{"formula": "Ni2Pd6Cu3", "sg": "P-1", "xc": "r2SCAN meta-GGA", "magnetisation μ0M [T]": 0.24, "P(EF) [%]": -55}
{"formula": "V₆C₅", "sg": "P3₁12", "xc": "r2SCAN meta-GGA", "bare plasma frequency ωpl [eV]": 2.14, "vF,rms [×10⁵ m/s]": 1.80, "resistivity–mean free path product (ρλ) [×10⁻¹⁶ Ω m²]": 21.7, "ωp,min [eV]": 1.69, "ħω_p (max) [eV]": 2.33, "resistivity scaling figure of merit ρλ for the best axis [×10⁻¹⁶ Ω m²]": 18.8}
{"formula": "chalcopyrite GaAgTe₂", "xc": "r²SCAN + spin-orbit coupling", "spin-orbit split-off energy [eV]": 0.68, "spin-orbit-induced spin splitting in the valence band [meV]": 14, "valence-band linear Rashba/Dresselhaus spin-splitting coefficient [eV Å]": 0.44, "conduction-electron spin splitting [meV]": 0.00, "CB spin-splitting coefficient α [eV Å]": 0.12}
{"formula": "RhPb₂F₇", "sg": "P2₁/c", "xc": "r2SCAN meta-GGA", "elastic constant C46 [GPa]": 1.2}
{"formula": "C₇H₅N₃O₂", "sg": "P1̄", "xc": "r²SCAN+rVV10", "hydrostatic pressure coefficient of the energy gap [meV/GPa]": -158, "calculated ∂Eg/∂(ln V) [eV]": 1.97, "calculated volume deformation potential of the minimum direct band gap [eV]": 1.97, "modulus of hydrostatic compression [GPa]": 12.5}
{"formula": "SnGaAu₄", "sg": "Cmc2₁", "xc": "r2SCAN meta-GGA", "bare plasma frequency ωpl [eV]": 5.72, "vF,rms [×10⁵ m/s]": 8.17, "resistivity–mean free path product (ρλ) [×10⁻¹⁶ Ω m²]": 13.4, "ωp,min [eV]": 5.41, "ħω_p (max) [eV]": 6.00, "resistivity scaling figure of merit ρλ for the best axis [×10⁻¹⁶ Ω m²]": 12.5}
{"formula": "VHfGe", "sg": "P4/nmm", "xc": "r2SCAN meta-GGA", "bulk elastic modulus [GPa]": 147}
{"formula": "Au₆Cu₅Rh", "sg": "Immm", "xc": "r2SCAN meta-GGA", "spectral reflectance R(λ) at 450 nm [%]": 56, "spectral reflectance R(λ) at 550 nm [%]": 66, "spectral reflectance R(λ) at 633 nm [%]": 69, "spectral reflectance R(λ) at 650 nm [%]": 69}
{"formula": "Ir₃WY₂", "sg": "P6₃/mmc", "xc": "r2SCAN meta-GGA", "ε1 at 633 nm": 6.2, "imaginary part of the dielectric function at 633 nm": 22}
{"formula": "La6SbS5", "sg": "C2/m", "xc": "r²SCAN+rVV10", "elastic constant C11 [GPa]": 133, "elastic constant C12 [GPa]": 43.4, "elastic constant C13 [GPa]": 62.3, "elastic constant C22 [GPa]": 134, "elastic constant C23 [GPa]": 62.5, "elastic constant C33 [GPa]": 114}
{"formula": "Ge₇Si₂₅", "sg": "P1", "xc": "r2SCAN meta-GGA", "conduction-band density-of-states effective mass [m_e]": 0.88, "NC (300 K) [cm⁻³]": 2.1e+19, "energy of the next conduction band above the lowest one [eV]": 0.04, "mh [m_e]": 0.30, "density of states effective mass of holes [m_e]": 0.93, "effective DOS Nv (T = 300 K) [cm⁻³]": 2.3e+19}
{"formula": "Sn₂CuPd₄La", "sg": "R3̄m", "xc": "r2SCAN meta-GGA", "total DOS at the Fermi energy calculated with SOC [per eV per atom]": 0.52}
{"formula": "NpNa₂Se₃", "sg": "C2/m", "xc": "r²SCAN+rVV10 shifted to the HSE06 gap", "static refractive index n(0)": 2.37, "high-frequency dielectric constant": 5.60, "real refractive index (589 nm)": 2.59, "long-wavelength refractive-index anisotropy": 0.160, "birefringence at a wavelength of 589 nm": 0.269, "E_onset (direct absorption, α = 1/μm) [eV]": 2.38}
{"formula": "SrPb2CrF8", "sg": "P-1", "xc": "r²SCAN+U", "ΔE_hull [meV atom⁻¹]": 62, "D_calc [g/cc]": 6.03, "ΔHf (incl. SOC) [eV per atom]": -2.940}
{"formula": "GaTi₂Zr", "sg": "P2/m", "xc": "r2SCAN meta-GGA", "interband part of Im ε(ω) at a photon energy of 0.5 eV": 57, "interband part of Im ε(ω) at a photon energy of 0.75 eV": 57, "interband part of Im ε(ω) at a photon energy of 1 eV": 38, "interband part of Im ε(ω) at a photon energy of 1.25 eV": 32, "interband part of Im ε(ω) at a photon energy of 1.5 eV": 25, "interband part of Im ε(ω) at a photon energy of 2 eV": 23}
{"formula": "Al₂MgLa₈", "sg": "Immm", "xc": "r2SCAN meta-GGA", "interband part of Im ε(ω) at a photon energy of 3 eV": 9.2, "interband part of Im ε(ω) at a photon energy of 5 eV": 4.3}